SnSi11 (space group Pmm2, orthorhombic) | r2SCAN | shear modulus (Hill average): 63.59 GPa | Young's modulus (Hill average): 154.6 GPa | Poisson's ratio (Hill average): 0.216 | Vickers hardness (empirical estimate): 9.603 GPa | longitudinal speed of sound in a polycrystal: 7.917 km/s
SrCaAlNbO6 (space group F-43m, cubic) | MACE-MPA-0 (machine-learned potential) | shear modulus (Hill average): 87.58 GPa | Young's modulus (Hill average): 223.9 GPa | highest zone-centre vibration of the computed cell: 826.3 cm⁻¹ | Poisson's ratio (Hill average): 0.278 | longitudinal speed of sound in a polycrystal: 7.726 km/s | transverse speed of sound in a polycrystal: 4.282 km/s
Zn3S2Te (space group P3m1) | Stillinger-Weber (force field) | shear modulus (Hill average): 36.95 GPa | Young's modulus (Hill average): 99.30 GPa | elastic constant C11: 190.5 GPa | elastic constant C12: 95.00 GPa | elastic constant C13: 69.10 GPa | elastic constant C33: 131.3 GPa
RbLiMgS2 (space group I-4m2, tetragonal) | MACE-MPA-0+D3(BJ) (machine-learned potential) | shear modulus (Hill average): 16.61 GPa | Young's modulus (Hill average): 40.86 GPa | elastic constant C11: 64.58 GPa | elastic constant C12: 5.78 GPa | elastic constant C13: 11.67 GPa | elastic constant C33: 42.29 GPa
Mg2HfGe3O10 (space group Cm, monoclinic) | MACE-MPA-0 (machine-learned potential) | shear modulus (Hill average): 67.64 GPa | Young's modulus (Hill average): 175.7 GPa | highest zone-centre vibration of the computed cell: 774.0 cm⁻¹ | energy of mixing from MgGe2O5 and MgHf2O5 in the Cmcm structure: 31.93 meV/atom | Poisson's ratio (Hill average): 0.299 | longitudinal speed of sound in a polycrystal: 6.627 km/s
ordered Nb0.75Ta0.25Mo (space group P4/mmm, tetragonal) | PET-MAD-S 1.6 (machine-learned potential) | shear modulus (Hill average): 65.86 GPa | Young's modulus (Hill average): 173.5 GPa | elastic constant C11: 280.6 GPa | elastic constant C12: 96.95 GPa | elastic constant C13: 97.56 GPa | elastic constant C33: 279.0 GPa
K2ScInO4 (space group P2/m, monoclinic) | PBEsol | shear modulus (Hill average): 56.95 GPa | Young's modulus (Hill average): 143.7 GPa | Poisson's ratio (Hill average): 0.261 | longitudinal speed of sound in a polycrystal: 6.258 km/s | transverse speed of sound in a polycrystal: 3.558 km/s
La2Co2PbSi (space group P4mm, tetragonal) | MACE-MPA-0 (machine-learned potential) | shear modulus (Hill average): 31.09 GPa | Young's modulus (Hill average): 79.33 GPa | elastic constant C11: 109.0 GPa | elastic constant C12: 34.69 GPa | elastic constant C13: 37.73 GPa | elastic constant C33: 93.38 GPa
Cd2Mg2SeTe3 (space group R3m, rhombohedral) | PET-OMAD-S (machine-learned potential) | shear modulus (Hill average): 12.42 GPa | Young's modulus (Hill average): 33.69 GPa | elastic constant C11: 60.01 GPa | elastic constant C12: 31.02 GPa | elastic constant C13: 27.08 GPa | elastic constant C33: 61.80 GPa
Na2LiI3Br6 (space group C2/m) | PET-OMat-S (machine-learned potential) | shear modulus (Hill average): 2.92 GPa | Young's modulus (Hill average): 8.11 GPa | highest zone-centre vibration of the computed cell: 203.3 cm⁻¹ | energy of mixing from NaIBr2 and LiIBr2 in the R-3m structure: 0.254 meV/atom | Poisson's ratio (Hill average): 0.392 | longitudinal speed of sound in a polycrystal: 2.195 km/s
Ca2Zn2SiGe (space group P-6m2) | HSE06 | shear modulus (Hill average): 45.11 GPa | Young's modulus (Hill average): 106.2 GPa | elastic constant C11: 154.6 GPa | elastic constant C12: 31.30 GPa | elastic constant C13: 25.02 GPa | elastic constant C33: 64.81 GPa
CdMg2S3 (space group I-4m2) | LDA | shear modulus (Hill average): 18.53 GPa | Young's modulus (Hill average): 50.69 GPa | elastic constant C11: 96.14 GPa | elastic constant C12: 40.45 GPa | elastic constant C13: 57.02 GPa
Hf3InN (space group Pm-3m) | PET-OMat-S (machine-learned potential) | shear modulus (Hill average): 25.30 GPa | Young's modulus (Hill average): 71.64 GPa | elastic constant C11: 167.0 GPa | elastic constant C12: 128.5 GPa | elastic constant C44: 30.42 GPa | Poisson's ratio (Hill average): 0.415
Pb3S2Se (space group Immm, orthorhombic) | PBEsol | shear modulus (Hill average): 31.50 GPa | Young's modulus (Hill average): 79.95 GPa | Poisson's ratio (Hill average): 0.269 | longitudinal speed of sound in a polycrystal: 3.540 km/s | transverse speed of sound in a polycrystal: 1.990 km/s
Ba5Sb2P2 (space group Cc) | PET-OMAD-S (machine-learned potential) | shear modulus (Hill average): 14.11 GPa | Young's modulus (Hill average): 36.88 GPa | highest zone-centre vibration of the computed cell: 267.8 cm⁻¹ | energy of mixing from Ba5P4 and Ba5Sb4 in the Cmce structure: 27.65 meV/atom | Poisson's ratio (Hill average): 0.307 | longitudinal speed of sound in a polycrystal: 3.133 km/s
CsAg2RhF6 (space group R-3) | PET-MAD-S 1.6+D3(BJ) (machine-learned potential) | shear modulus (Hill average): 8.83 GPa | Young's modulus (Hill average): 24.69 GPa | elastic constant C11: 73.27 GPa | elastic constant C12: 56.18 GPa | elastic constant C13: 31.15 GPa | elastic constant C33: 34.26 GPa
TiPtAuAg (space group I-4m2) | PET-MAD-S 1.6 (machine-learned potential) | shear modulus (Hill average): 50.59 GPa | Young's modulus (Hill average): 137.1 GPa | elastic constant C11: 190.9 GPa | elastic constant C12: 133.7 GPa | elastic constant C13: 133.3 GPa | elastic constant C33: 251.6 GPa
BaSnTe2 (space group R-3m) | PBEsol | shear modulus (Hill average): 20.11 GPa | Young's modulus (Hill average): 51.32 GPa | elastic constant C11: 61.55 GPa | elastic constant C12: 17.57 GPa | elastic constant C13: 32.26 GPa
BaScSiF (space group P4/nmm) | PBEsol | shear modulus (Hill average): 23.58 GPa | Young's modulus (Hill average): 60.09 GPa | elastic constant C11: 91.23 GPa | elastic constant C12: 24.67 GPa | elastic constant C13: 32.77 GPa
MgCdZnO3 (space group P3m1) | PET-MAD-S 1.6 (machine-learned potential) | shear modulus (Hill average): 28.89 GPa | Young's modulus (Hill average): 80.27 GPa | elastic constant C11: 170.1 GPa | elastic constant C12: 88.45 GPa | elastic constant C13: 88.62 GPa | elastic constant C33: 221.9 GPa
Al4BAs5 (space group R3m) | GFN1-xTB (tight binding) | shear modulus (Hill average): 25.70 GPa | Young's modulus (Hill average): 69.59 GPa | elastic constant C11: 114.7 GPa | elastic constant C12: 64.67 GPa | elastic constant C13: 51.58 GPa | elastic constant C33: 151.0 GPa
Cd2HgZnSeS3 (space group Pmm2, orthorhombic) | MACE-MPA-0 (machine-learned potential) | shear modulus (Hill average): 16.80 GPa | Young's modulus (Hill average): 45.41 GPa | highest zone-centre vibration of the computed cell: 276.2 cm⁻¹ | energy of mixing from Cd2HgZnSe4 and Cd2HgZnS4 in the Pmm2 structure: 5.031 meV/atom | Poisson's ratio (Hill average): 0.352 | longitudinal speed of sound in a polycrystal: 3.699 km/s
Zn2GeSiSbAs3 (space group P1, triclinic) | MACE-MPA-0 (machine-learned potential) | shear modulus (Hill average): 27.19 GPa | Young's modulus (Hill average): 71.27 GPa | highest zone-centre vibration of the computed cell: 342.1 cm⁻¹ | energy of mixing from Zn2GeSiAs4 and Zn2GeSiSb4 in the I-4 structure: 12.21 meV/atom | Poisson's ratio (Hill average): 0.311 | longitudinal speed of sound in a polycrystal: 4.471 km/s
Al4P2AsSb (space group P-42m) | GFN1-xTB (tight binding) | shear modulus (Hill average): 19.05 GPa | Young's modulus (Hill average): 51.53 GPa | elastic constant C11: 85.43 GPa | elastic constant C12: 48.75 GPa | elastic constant C13: 43.99 GPa | elastic constant C33: 80.14 GPa
Hf4CuN2S (space group P-6m2, hexagonal) | PET-OMat-S (machine-learned potential) | shear modulus (Hill average): 80.28 GPa | Young's modulus (Hill average): 205.8 GPa | elastic constant C11: 264.4 GPa | elastic constant C12: 94.78 GPa | elastic constant C13: 117.4 GPa | elastic constant C33: 226.9 GPa
Cs2AgRhCl6 (space group Fm-3m, cubic) | PET-OMat-S (machine-learned potential) | shear modulus (Hill average): 8.76 GPa | Young's modulus (Hill average): 23.75 GPa | elastic constant C11: 34.15 GPa | elastic constant C12: 24.19 GPa | elastic constant C44: 12.77 GPa | Poisson's ratio (Hill average): 0.356
Ir10NiPt (space group I4/mmm, tetragonal) | SevenNet-0 (machine-learned potential) | shear modulus (Hill average): 68.02 GPa | Young's modulus (Hill average): 191.1 GPa | highest zone-centre vibration of the computed cell: 179.1 cm⁻¹ | energy of mixing from Ir5Pt and Ir5Ni in the P4/mmm structure: -6.228 meV/atom | Poisson's ratio (Hill average): 0.404 | longitudinal speed of sound in a polycrystal: 4.510 km/s
RhPt5 (space group C2/m, monoclinic) | SevenNet-0 (machine-learned potential) | shear modulus (Hill average): 51.87 GPa | Young's modulus (Hill average): 145.5 GPa | Poisson's ratio (Hill average): 0.402 | longitudinal speed of sound in a polycrystal: 4.055 km/s | transverse speed of sound in a polycrystal: 1.639 km/s | elastic Debye temperature: 221.8 K
ordered Hg0.5Zn0.5S (space group Pmn21, orthorhombic) | PBEsol | shear modulus (Hill average): 23.54 GPa | Young's modulus (Hill average): 63.29 GPa | Poisson's ratio (Hill average): 0.344 | longitudinal speed of sound in a polycrystal: 3.989 km/s | transverse speed of sound in a polycrystal: 1.944 km/s
InAlPAs (space group Pmm2, orthorhombic) | r2SCAN | shear modulus (Hill average): 38.93 GPa | Young's modulus (Hill average): 99.14 GPa | Poisson's ratio (Hill average): 0.273 | Vickers hardness (empirical estimate): 5.879 GPa | longitudinal speed of sound in a polycrystal: 5.413 km/s
ScSbS2 (space group P1, triclinic) | PET-MAD-S 1.6 (machine-learned potential) (remark: doubtful) | shear modulus (Hill average): 13.74 GPa | Young's modulus (Hill average): 36.33 GPa | Poisson's ratio (Hill average): 0.322 | longitudinal speed of sound in a polycrystal: 3.721 km/s | transverse speed of sound in a polycrystal: 1.907 km/s | elastic Debye temperature: 216.4 K
Hg2Cu3 (space group C2/m) | MACE-MPA-0 (machine-learned potential) | shear modulus (Hill average): 20.08 GPa | Young's modulus (Hill average): 55.83 GPa | Poisson's ratio (Hill average): 0.391 | longitudinal speed of sound in a polycrystal: 3.025 km/s | transverse speed of sound in a polycrystal: 1.282 km/s | elastic Debye temperature: 170.9 K